Computed values

Sr2HfSnO6 [P21/c, no. 14], niobium substituting for hafnium, site fraction 1/4 by HSEsol → calculated maximum gap around the Fermi energy 3.679 eV, calculated HOMO-LUMO gap 1.797 eV, total spin magnetic moment of the cell 1 μ_B, largest local spin magnetic moment μ_spin 0.748 μ_B
TiRuO3 [P21/m, no. 11], platinum substituting for titanium, site fraction 1/8 by DFT-r2SCAN → total spin magnetic moment of the cell 2 μ_B, largest local spin magnetic moment μ_spin 0.835 μ_B
Ti2TaCo7Pt2 [P2/m] by DFT-r2SCAN → unit cell dimension a 5.204 Å, lattice constant b 3.626 Å, lattice parameter c 8.181 Å
Hf2ZrSn2S10 [Cm, no. 8] by SevenNet-0+D3(BJ) (machine-learned potential) → E_form -1.22 eV/atom
MgPd2Cu [Fm-3m, no. 225], (110) surface plane, 8.6 Å thick film by DFT (LDA) → N(E) within ~0.2 eV of EF 0.249 states/eV per atom
ordered In0.5Ga0.5P0.375As0.625 [Pm, no. 6] by HISS+SOC → calculated maximum gap around the Fermi energy 1.470 eV, calculated HOMO-LUMO gap 1.470 eV
InAl3Sb4 [Cm], (010) surface, 11.1 Å film by DFT-PBEsol → surface energy σ 0.57 J m⁻²
LaZnC [C2/m, no. 12] by DFT-r2SCAN → unit cell dimension a 7.736 Å, lattice constant b 4.010 Å, lattice parameter c 8.126 Å
Ca2CdO3 [P-3m1, no. 164], (10-10) surface plane, 5.9 Å thick film by rSCAN → ionization potential 4.99 eV
Mg3Ag4Al [R-3m, no. 166], neutral magnesium antisite on the aluminum site, supercell size: 32 atoms by DFT-PBEsol → N(E) within ~0.4 eV of EF 0.270 states/eV per atom
YFeGe2 [R-3m], (11-20) surface, 4.0 Å film by DFT-PBEsol (remark: not the ground state) → magnetic moment 0.59 μB/atom
Ta3V2Si [Cmmm, no. 65] by PET-OMat-S (machine-learned potential) → transverse wave speed cT in a polycrystalline solid 1.974 km s⁻¹, Debye temperature from elastic constants 264.9 K
Zr3Ru4Ga [P4/mmm, no. 123], neutral gallium antisite on the zirconium site (8-fold site), 32-atom simulation cell, with respect to the elemental phases by DFT-r2SCAN → defect formation energy 0.62 eV
TiIr2Ga [I4/mmm, no. 139] by DFT-HSE06 → B0 261 GPa
ordered SrPd2P0.5Sb1.5 [P-4m2, no. 115], sulfur substituting for phosphorus, site fraction 1/4 by DFT-r2SCAN → N(E) within ~0.4 eV of EF 0.456 states/eV per atom
ordered Rb1.5Na0.5BeF4 [P-3m1, no. 164], neutral fluorine vacancy (5-fold site), 28-atom simulation cell, with respect to the elemental phases by r²SCAN+D4 → defect formation energy 7.22 eV